PdCuBr6 [C2/m, No. 12] by r2SCAN+D3(BJ) → mean spacing of the layers 5.391 Å
Mo3B2 [P4/mbm, No. 127] by DFT-LDA → density of states within about 0.4 eV of the Fermi level 0.522 states/eV per atom